Computed values

Task: estimate the ωB97M-V/C-PCM//B3LYP-D4 result for the aqueous cleavage of the Si-O bond of Si(OSi(OH)3)(OH)2-OSi(OH)3 (a cluster model of SiO2) by water (associative route in pure H₂O, 3 explicit waters in addition to the reactants) (remark: this method missed its lab check; the change with temperature is unreliable).
Answer: log10 of the Eyring rate per bond in s⁻¹ (80 °C, in pure water) -1.1 and log10 of the Eyring rate per bond in s⁻¹ (160 °C, in pure water) -0.5

Q: What does B2GP-PLYP-D3(BJ)//ωB97X-D3(BJ) give for the gas-phase dissociative electron attachment e⁻ + C2F3 → CF2 + CF⁻ (parent molecule: trifluorovinyl radical) (remark: not checked against measurements)?
A: The thermochemical threshold energy at 0 K is 2.36 eV.

Q: What does rev-vdW-DF2//r2SCAN+rVV10 give for the etch step (*O)3Si(CH3) + H2O(g) → (*O)2Si(CH3)(OH) + *OH (H2O breaking the Si-O back bond) on a-SiO2 surface at a coverage of 4.1 Si-CH3 nm⁻² (initial d(Si-O) = 1.62, 1.64, 1.67 Å and d(Si-C) = 1.85 Å at the reacting Si, 1.62 Å bond broken, cell area 1.45 nm²) (remark: not checked against measurements; one patch of a glass that a learned potential made; one site of one small amorphous model)?
A: The adsorption energy before reaction (negative if bound) is -0.33 eV and the reaction energy (from the separated reactants to the product, at the best site found) is -1.58 eV.

Task: estimate the r2SCAN result for wurtzite-structure AlN with an overall cation-site In fraction of 25% and the dopants placed only in every other basal plane (Al36In12N48 supercell, zero stress) (remark: the same calculation in r2SCAN+rVV10 missed its lab check).
Answer: electromechanical coupling kt² 4.0 %

Q: What does r2SCAN ΔSCF give for an O atom (of a hydroxyl; neighbours Zn at 1.93 Å (which has 4 O), Ga at 1.99 Å (5 O); H at 0.991 Å; 0.99 Å from the defect) at interstitial H (charge -1; as a hydroxyl; nearest metals Zn at 2.3 Å, Zn at 2.3 Å, Ga at 2.5 Å, Ga at 2.8 Å and In at 3.0 Å) in amorphous multicomponent oxide with In, Ga and Zn cations in a mole ratio of 1:1:2 (remark: a learned potential made the glass; metals trap two of the electrons, and in HSE06 such forms are almost never as stable as charge +1; without the cell's charged background, about 0.2 eV higher per unit of positive charge)?
A: The core-level O 1s binding-energy shift (relative to its element's mean in the defect-free film) is 0.44 eV.

Task: estimate the rev-vdW-DF2 result for CH3CC adsorbed on the (111) facet of CoSi2 with Si as the terminating layer (remark: this method missed its lab check).
Answer: formation energy (against CH4(g) and H2(g)) 3.64 eV

Task: estimate the r2SCAN + harmonic transition-state theory result for Al2O3/GaN(0001) interface with a nearby nitrogen vacancy (6.2 Å into the GaN from interface 2, the N face, (000-1), of GaN against Al2O3, total charge +2, reaction: H in the N vacancy → the vacancy + H on a nearby anion) (remark: one path at one site in one model; only H's modes are counted; no tunnelling; not checked against measurements).
Answer: kinetic isotope effect on the forward rate, hydrogen over deuterium (at 125 °C) 1.1 and kinetic isotope effect on the forward rate, hydrogen over deuterium (at 400 °C) 1.3

Task: estimate the ωB97M-V//ωB97X-D3(BJ) result for the gas-phase dissociation CrO2H(OiPr) → CrO2(OiPr) + H (remark: not checked against measurements; the double hybrid and the other functionals disagree).
Answer: bond dissociation energy at 0 K 2.19 eV

Q: What does r2SCAN give for a Si vacancy near the interface of SiO2 on 4H-SiC(11-20) (6.8 Å into the 4H-SiC from interface 2, at a site bonded to 4 C, Fermi level at the VBM of 4H-SiC, against Si) (remark: one site in one model; not checked against measurements)?
A: The formation energy (charge -1) is 8.55 eV, the formation energy (charge -2) is 10.63 eV, the formation energy (charge -3) is 12.98 eV and the formation energy (charge -4) is 15.83 eV.

Task: estimate the ωB97M-V without VV10//ωB97X-D3(BJ) result for gaseous As(NH2)3 (name: triaminoarsine) (remark: not checked against measurements).
Answer: mean static electronic polarizability 9.14 Å³

Task: estimate the PBEsol on HSE06 geometries result for the C_Al–H_i complex in α-Al2O3 (R-3c, rhombohedral) (charge -1, spin 1/2, about C1 symmetry, nucleus: Al with 6 O at 1.83 to 2.02 Å, 2.94 Å from the atom with the most spin) (remark: this charge is never the stable one).
Answer: quadrupole coupling eQVzz/h of ²⁷Al 7.96 MHz and net spin on the atom (in its Voronoi cell) 0.002 electrons

Task: estimate the r2SCAN result for La_Ga in ZB AsGa (neutral, La relaxed off-center).
Answer: displacement of La from the lattice site 0.95 Å

Q: What does r2SCAN ΔSCF on r2SCAN+rVV10 geometries give for a C atom (bonded to H, O and 2 C) of intact adsorbed iPrOH on clean C54 TiSi2(001) surface (θ = 0.64 nm⁻²) (remark: not checked against measurements; the thin slab distorts; the surface is metastable, as it has a lower form)?
A: The core-level C 1s binding-energy shift (relative to C bonded to H, O and 2 C in gaseous iPrOH, after adding the adsorbate-free surface's work function) is -0.91 eV, the initial-state part of the C 1s shift (relative to C bonded to H, O and 2 C in gaseous iPrOH, after adding the adsorbate-free surface's work function) is 1.30 eV and the final-state (screening) part of the C 1s shift (relative to C bonded to H, O and 2 C in gaseous iPrOH, after adding the adsorbate-free surface's work function) is -2.21 eV.

Task: estimate the HSE06+rVV10 on r2SCAN+rVV10 geometries result for single Ti atom on suspended single-layer GaSe with one V_Se in the top face (remark: not checked against measurements; may not be converged; a trap on the path costs more to leave; from below, a trap on the path costs more to leave; leaving the opening costs more).
Answer: barrier to pass through the sheet from where it lands (from above) 1.29 eV and barrier to pass through the sheet from where it lands (from below) 0.14 eV

Task: estimate the transition-state theory on HSE06-D3(BJ)//r2SCAN+rVV10 (no better than guessing on published processes) result for the initial uptake of (2,4-dimethylpentadienyl)(ethylcyclopentadienyl)ruthenium with no inhibitor on Cu with native oxide, represented by Cu2O(100) bearing 5.6 bridging OH/nm², compared to a-SiO2 bearing 4.1 OH/nm² (precursor partial pressure 10 Pa) (remark: r2SCAN+rVV10 missed its lab check on sticking probabilities; first steps on ideal surfaces, not a film's selectivity; one patch of a glass that a learned potential made; the limits are for a further step that takes 1 s or no time; the slab has a lower form; this approach missed its lab check on selectivity; uptake on SiO2 is rough; uptake on oxidised Cu may be too low).
Answer: lower limit of log10 of the uptake rate on oxidised Cu over that on SiO2 (150 °C) -8.7 and upper limit of log10 of the uptake rate on oxidised Cu over that on SiO2 (150 °C) 8.0

Task: estimate the harmonic transition-state theory on r2SCAN+rVV10//rev-vdW-DF2 result for cleavage of CH4* into CH3* and H* on Mo(110) with 7.1 CH3 per nm² preadsorbed (surface cell area 1.12 nm²) (remark: the same calculation in rev-vdW-DF2 missed its lab check on clean surfaces' barriers; the layer rearranges into a higher form than its reference, and a lower one may exist).
Answer: log10 of the forward rate constant in s⁻¹ (200 °C) -1.0, log10 of the forward rate constant in s⁻¹ (300 °C) 0.9, log10 of the forward rate constant in s⁻¹ (400 °C) 2.2, log10 of the backward rate constant in s⁻¹ (300 °C, per site at unit coverages) 3.3 and log10 of the reaction probability per collision from the gas (300 °C, if the layer doesn't block it) -10.6